According to r²SCAN+U, V2Sm5O12 (#12) has a formation energy of -3.4 eV per atom.
According to r2SCAN, BaPt2ZnSn (I-4m2) has a formation energy of -0.7 eV per atom.
According to r2SCAN, CaRuVO6 (P-31c) has a hole mass (in the ab plane) of 7.5 m_e and a hole mass (along c) of 14 m_e.
At the r2SCAN level, GaInCu (#47) shows an absorption of a small sphere in water (400 to 700 nm) of 7.9 μm²/μm³ and an absorption of a small sphere in water (700 to 1350 nm) of 3.2 μm²/μm³.
At the r²SCAN shifted to the HSE06 gap level, TaScSr2O6 (#12) shows a refractive index at long wavelengths of 2.00, an electronic permittivity of 4.01, a refractive index at 589 nm of 2.04, a birefringence at long wavelengths of 0.015, a birefringence at 589 nm of 0.016 and a Abbe number of 36.
At the r²SCAN+rVV10 level, C3H10Br3NSn (#4) shows an electrons per atom (filled shells, Sn 5p) of 1.3, a band centre from the valence band top (filled shells, Sn 5p) of -2.55 eV, an electrons per atom (filled shells, C 2p) of 3.1, a band centre from the valence band top (filled shells, C 2p) of -5.71 eV, an electrons per atom (filled shells, Br 4p) of 5.5 and a band centre from the valence band top (filled shells, Br 4p) of -1.98 eV.
At the r²SCAN+U level, maricite sodium iron phosphate shows a largest spin moment within a sphere of 3.40 μB and a best other order less best altermagnet of -4.4 meV per magnetic atom.
According to HSE06+SOC, SnHgCu2Se3S (#8) has a hole mass in the heaviest direction of 1.1 m_e, a hole density of states mass of 0.81 m_e and an effective density of valence states at 300 K of 1.8e+19 per cm³.
At the HSE06 level, AuZnF6 (#14) shows a sizes of the largest moments within atomic spheres (Au) of 0.43 μB and a sizes of the largest moments within atomic spheres (F) of 0.18 μB.
At the r²SCAN shifted to the HSE06 gap level, Zn2P4O12·8H2O (#2) shows a refractive index at long wavelengths of 1.52, an electronic permittivity of 2.31, a refractive index at 589 nm of 1.53, a birefringence at long wavelengths of 0.029, a birefringence at 589 nm of 0.030 and a Abbe number of 85.
At the r²SCAN+rVV10 level, Li4Eu3Bi4 (Immm) shows a magnetisation of 0.85 T and a spin polarisation at Fermi level of 79 %.
At the r²SCAN+U level, GaScNiO4 (#74) shows a field gradient Vzz (Ni) of 0.65 ×10²¹ V/m², a field gradient's asymmetry (Ni) of 0.14, a quadrupole coupling size (Ni) of 2.56 MHz, a highest NQR line (Ni) of 1.28 MHz, a field gradient Vzz (Sc) of -1.06 ×10²¹ V/m² and a field gradient's asymmetry (Sc) of 0.88.